{"compound": "β-Si3N4(0001) with 6.0 OH and 6.0 NH per nm², carrying the product of O-H* + RuCp2 → O-Ru(C5H5)* + CpH", "system": "reaction Ru(C5H5)* + H2 → RuH(C5H5)* + H* (with that H on an atom that held the fragment), 1.50 nm² cell", "method": "HSE06-D3(BJ)//r²SCAN+rVV10", "remark": "not checked against measurements; the slab has a lower form", "adsorbed-product state energy with respect to the isolated reactants (with annealing of the surface) [eV]": -0.28}
{"compound": "Mo(110)-(2×1)-O (0.5 ML, threefold hollow sites)", "system": "reaction Ru(EtCp)2 → Ru(EtCp)* + EtCp* (Ru(EtCp)2 = bis(ethylcyclopentadienyl)ruthenium), 1.12 nm² cell", "method": "rev-vdW-DF2//r²SCAN+rVV10", "remark": "not checked against measurements", "adsorbed-product state energy with respect to the isolated reactants (with annealing of the surface) [eV]": -0.53}
{"compound": "hydroxylated hexagonal La2O3(0001) (10.0 OH/nm²)", "system": "reaction MoO2Cl2 → MoO2Cl* + Cl* at a full inhibitor layer of aniline (bound by aniline + OH* → C6H6N* + H2O; 3.3 per nm²), less one molecule per cell,, 1.20 nm² cell", "method": "rev-vdW-DF2//r²SCAN+rVV10", "remark": "not checked against measurements; the slab has a lower form; the surface has many forms, and lower ones may exist", "reaction energy to the adsorbed products, relative to the separated reactants [eV]": -1.31}
{"compound": "bare Cu(111)", "system": "reaction Ta(NtBu)(NMe2)3 → Ta(NtBu)(NMe2)2* + NMe2* (Ta(NtBu)(NMe2)3 = (tert-butylimido)tris(dimethylamido)tantalum) at a full inhibitor layer of butanethiol (bound by BuSH → C4H9S* + ½ H2; 6.1 per nm²), 1.48 nm² cell", "method": "optB88-vdW//r²SCAN+rVV10", "remark": "not checked against measurements; a product has no bond to the surface, and might desorb; a surface atom is drawn up, over an unknown barrier; includes a rearrangement of the surface", "reaction energy to the adsorbed products, relative to the separated reactants [eV]": 0.68}
{"compound": "amorphous MoO3 surface bearing 4.1 OH groups per square nanometer, a model of the native oxide on Mo metal", "system": "reaction Ru(EtCp)2 → C14H17Ru* + H* (by C-H scission; Ru(EtCp)2 = bis(ethylcyclopentadienyl)ruthenium) at a full inhibitor layer of bis(dimethylamino)dimethylsilane (bound by SiMe2(NMe2)2 + H* → SiC4H12N* + C2H7N; 2.0 per nm²), less one molecule per cell,, 1.46 nm² cell", "method": "optB88-vdW//r²SCAN+rVV10", "remark": "not checked against measurements; one patch of a glass that a learned potential made", "reaction energy to the adsorbed products, relative to the separated reactants [eV]": -0.56}
{"compound": "aminated m-HfO2(001) with 3.8 bridging NH2/nm² and 3.8 bridging OH/nm²", "system": "reaction N-H* + MoO2Cl2 → N-MoO2Cl* + HCl at a full inhibitor layer of aniline (bound by aniline + NH2* → C6H6N* + NH3; 3.8 per nm²), less one molecule per cell,, 1.06 nm² cell", "method": "ωB97M-V//r²SCAN+rVV10", "remark": "not checked against measurements; the slab has a lower form", "reaction energy to the adsorbed products, relative to the separated reactants [eV]": -1.38, "overall reaction energy, separated reactants to separated products [eV]": -0.73}
{"compound": "pristine Ru(0001)", "system": "reaction [C4H9S]* + TaCl5 → Cl* + [C4H9S]TaCl4 at a full inhibitor layer of butanethiol (bound by BuSH → C4H9S* + ½ H2; 5.7 per nm²), 1.57 nm² cell", "method": "r²SCAN+rVV10", "remark": "not checked against measurements", "overall reaction energy, separated reactants to separated products [eV]": 1.96}
{"compound": "hydroxylated α-cristobalite SiO2(101) (4.9 single silanols/nm²)", "system": "reaction O-H* + HfCp(NMe2)3 → O-Hf(C5H5)(NMe2)2* + HNMe2 (HfCp(NMe2)3 = (cyclopentadienyl)tris(dimethylamido)hafnium), 1.63 nm² cell", "method": "rev-vdW-DF2//r²SCAN+rVV10", "remark": "not checked against measurements", "reaction energy to the adsorbed products, relative to the separated reactants [eV]": -1.97, "overall reaction energy, separated reactants to separated products [eV]": -1.38, "energy cost of desorbing the volatile by-product [eV]": 0.59}